Simulation summary

ZrAu4 (I4/m)
functional: r²SCAN
volume-normalised absorption cross-section of a small spherical particle in water over 400–700 nm: 14 μm²/μm³
volume-normalised absorption cross-section of a small spherical particle in water over 700–1350 nm: 3.4 μm²/μm³

AgPt4 (R-3m)
functional: r²SCAN
N(E_F): 1.24 per eV per atom